DFT results

formula; symmetry; method; remark; enthalpy of mixing ΔH_mix from the P4/mmm end members GaScN₂ and GaScP₂ [meV per atom]
GaScPN; I4̄m2, tetragonal; MACE-MPA-0 (machine-learned potential); doubtful: the cell and its end members may not have kept one structure; 159.0